rhombohedral Hg5S3Se2 in R3m, rhombohedral / LDA (remark: without LO-TO splitting) / top optical phonon: 281 cm-1
BiPFe2O6 in R3m, spins alternating (10-11) planes / PBEsol / volume: 13 Å³/atom